* amorphous S0.53As0.47: r²SCAN (remark: a learned potential made the glass) static relative permittivity 10.3
* amorphous Si0.52Y0.39Al0.09O1.76: r²SCAN (remark: a learned potential made the glass) static relative permittivity 9.12
* amorphous Hf0.56Sc0.44O1.78: r²SCAN (remark: a learned potential made the glass) static relative permittivity 18.9
* amorphous La0.82Hf0.18O1.59: r²SCAN (remark: a learned potential made the glass) static relative permittivity 24.8
* amorphous silicon magnesium oxynitride (Mg/(Si+Mg) = 0.3, N/(N+O) = 0.44): r²SCAN (remark: a learned potential made the glass) static relative permittivity 7.96
* amorphous Se0.62Ge0.31Sb0.07: r²SCAN (remark: a learned potential made the glass) static relative permittivity 11.7
* amorphous Zr0.55Si0.36Ta0.09O2.04: r²SCAN (remark: a learned potential made the glass) static relative permittivity 12.7
* amorphous silicon aluminum boron oxynitride (Al/(Si+Al+B) = 0.26, B/(Si+Al+B) = 0.06, N/(N+O) = 0.45): r²SCAN (remark: a learned potential made the glass) static relative permittivity 6.93